Calculated properties

Within HSE06, Sr2HgUO6 (R-3m, #166) is found to have a computed minimum vertical gap between the valence and conduction bands of 4.01 eV.
Within HSE06, OsSbTe (P21/c, #14) is found to have a computed minimum vertical gap between the valence and conduction bands of 1.80 eV and a computed band-gap energy (incl. SOC) of 1.38 eV.
NaMgSeCl (Pmc21, #26) was studied in HSE06, where its computed minimum vertical gap between the valence and conduction bands equals 3.71 eV.
ZnGeN2 (C222, #21) was studied in HSE06, where its computed minimum vertical gap between the valence and conduction bands equals 2.87 eV, its density equals 6.09 g/cc and its E_compound − E_competing phases equals 25 meV atom⁻¹. When ZnGeN2 (orthorhombic, Pna21) is measured, the band gap is 3.3 eV (direct).